Simulation summary

According to LDA, Ni6CuAu (P2/c) (2 + 2 superlattice) (remark: doubtful: differences from other cells or methods may come from unequal k-meshes, smearings or other settings) has a magnetization M of 0.4 Bohr magnetons per atom.

When LaFeO3 (orthorhombic perovskite, Pnma) is measured, the saturation moment per atom is 0.0088 μB (single crystal, in a saturating field, weak ferromagnetic moment of canted antiferromagnet). At the HSE06 level, LaFeO3 (Pm-3m) shows a magnetization M of 1.0 Bohr magnetons per atom.

According to BEEF-vdW, MnCo3Al2Ga2 (P4mm) (superlattice, 2/2 stacking) has a magnetization M of 0.3 Bohr magnetons per atom.

According to LDA, Rb2MnBr4 (I4/mmm) (remark: not the ground state) has a magnetization M of 0.7 Bohr magnetons per atom.

At the LDA (VWN) level, MnFeCo6Ga4 (Cmmm) (1 + 1 superlattice) shows a magnetization M of 0.8 Bohr magnetons per atom.

At the rMS-RPBEl level, MnVFeSi (I-4m2) (superlattice, 3/3 stacking) shows a magnetization M of 1.1 Bohr magnetons per atom.

At the MS-PBEl level, MgFePdPt (Pmmm) (superlattice, 1/1 stacking) shows a magnetization M of 0.9 Bohr magnetons per atom.

At the N12 level, Cr2Ru2Fe2InGa (P-4m2) (superlattice, 1/1 stacking) shows a magnetization M of 0.3 Bohr magnetons per atom.

According to PBEsol, LaYFe2C4 (P1) (superlattice, 2/2 stacking) (remark: doubtful) has a magnetization M of 0.1 Bohr magnetons per atom.

According to HSE12, Pt2Pd2Fe3Co3 (Pmm2) (superlattice, 1/1 stacking) has a magnetization M of 1.8 Bohr magnetons per atom.

At the HSE12 level, Fe3Pd4Ni (I4/mmm) (remark: doubtful: the cells may be in different spin or electronic states, so their differences needn't come from the stated change) shows a magnetization M of 1.5 Bohr magnetons per atom.

According to PBEsol, Zr4CoRh (P4/nmm) (superlattice, 2/2 stacking) has a magnetization M of 0.1 Bohr magnetons per atom.

According to PBEsol, CoNi3Al2 (Cm) has a magnetization M of 0.2 Bohr magnetons per atom.

According to PBEsol, Cu3Ni3Li2 (R-3m) (superlattice, 2/2 stacking) has a magnetization M of 0.1 Bohr magnetons per atom.

At the OFR2 level, Ti2GaZn3 (R-3m) shows a magnetization M of 0.4 Bohr magnetons per atom.

According to PBEsol, TaFe4Zn (F-43m) has a magnetization M of 0.9 Bohr magnetons per atom.

At the HSE06 level, KRbTiCl5 (Pmmm) (superlattice, 1/1 stacking) shows a magnetization M of 0.1 Bohr magnetons per atom.

At the SCAN level, Zn2VS4 (I-4) shows a magnetization M of 0.1 Bohr magnetons per atom.

According to r²SCAN, FeCoPt2Ni2 (P-6m2) (superlattice, 1/1 stacking) has a magnetization M of 1.2 Bohr magnetons per atom.

According to r²SCAN+rVV10, HfVS4 (P-3m1) has a magnetization M of 0.2 Bohr magnetons per atom.

At the PBEsol level, Ta2RhAuCo2Cd2 (P-4m2) (superlattice, 1/1 stacking) shows a magnetization M of 0.1 Bohr magnetons per atom.

At the SOGGA level, FeNiZn4Ag2 (P4/mmm) shows a magnetization M of 0.3 Bohr magnetons per atom.

According to PBEsol+SOC, Gd2MoO2 (I4/mmm) has a magnetization M of 3.5 Bohr magnetons per atom.

In experiments on MnCo2Si (Fm-3m), the saturation moment per atom is 1.27 μB. According to PBEsol+SOC, Heusler MnCo2Si (Fm-3m) has a magnetization M of 1.2 Bohr magnetons per atom.

At the HISS level, Zr3Ti3CN2 (P-31m) (2 + 2 superlattice) (remark: doubtful: the cells may be in different spin or electronic states, so their differences needn't come from the stated change) shows a magnetization M of 0.1 Bohr magnetons per atom.

At the BLYP level, MnFe3 (P4/mmm) shows a magnetization M of 1.8 Bohr magnetons per atom.

According to r²SCAN, Ir3NiAu (P2/m) (superlattice, 1/1 stacking) (remark: doubtful: two programs disagree under PBEsol) has a magnetization M of 0.3 Bohr magnetons per atom.

At the r²SCAN+SOC level, HfVSe4 (P-3m1) (superlattice, 1/1 stacking) shows a magnetization M of 0.2 Bohr magnetons per atom.

According to vdW-DF-cx, Mo2Ni3Pt3 (R-3m) (superlattice, 1/1 stacking) (remark: doubtful) has a magnetization M of 0.2 Bohr magnetons per atom.

Measurements on FeCo2Ga (Fm-3m) find a saturation moment per atom of 1.3 μB (low temperature compared to Tc, SQUID magnetometry). At the TASK level, Heusler FeCo2Ga shows a magnetization M of 1.4 Bohr magnetons per atom.

According to LDA, CrFePt2 (Pmm2) (remark: not the ground state) has a magnetization M of 1.7 Bohr magnetons per atom.

According to PBEsol+SOC, L12 TmAl3 has a magnetization M of 0.3 Bohr magnetons per atom.